Calculated properties

Task: estimate the r2SCAN+rVV10 result for the reaction Ge-H* + ZrCp(NMe2)3 → Ge-NMe2* + ZrH(C5H5)(NMe2)2 (ligand's swap with surface hydrogen) on H-saturated Ge(100)-(2×1) dimer surface, one H per dimer atom (cell cross-section 1.28 nm² parallel to the surface).
Answer: Ge-N internuclear distance across the new bond in the optimized product structure 1.86 Å